DFT results

r2SCAN+rVV10 predicts that Cu₂GeSiTe₄ [Fmm2] has a modulus of elasticity in shear of 17.8 GPa, a Young's modulus of 47.1 GPa, a Poisson coefficient of 0.32, a theoretical density of 5.66 g/cc, a bulk modulus −V(∂P/∂V) of 39.8 GPa and a universal anisotropy index A^U of 1.1.
r²SCAN gives Tb₃SbO₇ [Cmcm] a modulus of elasticity in shear of 96.2 GPa, a Young's modulus of 244 GPa, a Poisson coefficient of 0.27, a theoretical density of 8.03 g/cc, a bulk modulus −V(∂P/∂V) of 173 GPa and a universal anisotropy index A^U of 0.04.
r2SCAN+rVV10 gives MgCdTeSe [R3m] a modulus of elasticity in shear of 14.7 GPa, a Young's modulus of 39.8 GPa, a Poisson coefficient of 0.35, a theoretical density of 4.69 g/cc, a bulk modulus −V(∂P/∂V) of 44.6 GPa and a universal anisotropy index A^U of 1.1.
r²SCAN gives Ti3RuS6 [R-3] a modulus of elasticity in shear of 66.1 GPa, a Young's modulus of 161 GPa, a Poisson coefficient of 0.22, a theoretical density of 4.25 g/cc, a bulk modulus −V(∂P/∂V) of 94.7 GPa and a universal anisotropy index A^U of 0.15.
r2SCAN+U predicts that Ba₂CaV₂Si₄O₁₄ [P1] has a modulus of elasticity in shear of 39.0 GPa, a Young's modulus of 100 GPa, a Poisson coefficient of 0.28, a theoretical density of 3.95 g/cc, a bulk modulus −V(∂P/∂V) of 74.5 GPa and a universal anisotropy index A^U of 1.0.
r2SCAN+rVV10 predicts that KSmSe2 [R-3m] has a modulus of elasticity in shear of 26.2 GPa, a Young's modulus of 64.7 GPa, a Poisson coefficient of 0.23, a theoretical density of 4.87 g/cc, a bulk modulus −V(∂P/∂V) of 40.2 GPa and a universal anisotropy index A^U of 0.66.
r2SCAN+rVV10 gives ScVTe₂O₈ [P2₁/c] a modulus of elasticity in shear of 34.7 GPa, a Young's modulus of 84.6 GPa, a Poisson coefficient of 0.22, a theoretical density of 4.87 g/cc, a bulk modulus −V(∂P/∂V) of 46.8 GPa and a universal anisotropy index A^U of 0.68. Experimentally, it has a density of 4.742 g/cm³ (calculated from unit cell).
r²SCAN gives GdCuW₂O₈ [P1̄] a modulus of elasticity in shear of 45.5 GPa, a Young's modulus of 121 GPa, a Poisson coefficient of 0.33, a theoretical density of 7.90 g/cc, a bulk modulus −V(∂P/∂V) of 117 GPa and a universal anisotropy index A^U of 0.43.